Calculated properties

With HISS, we obtain for C on Si's site with added F near the interface of SiO2 on the polar faces of 4H-SiC (5.8 Å into the 4H-SiC from interface 1, the Si face, (0001), of 4H-SiC against SiO2) (remark: one site in one model; a metastable level in HSE06; includes a wider rearrangement of the stack; the same calculation in HSE06 missed its lab check) a thermodynamic charge-state transition energy (+3/+2) measured from the valence band top of 4H-SiC of 1.26 eV and a thermodynamic charge-state transition energy (+2/+1) measured from the valence band top of 4H-SiC of 1.14 eV.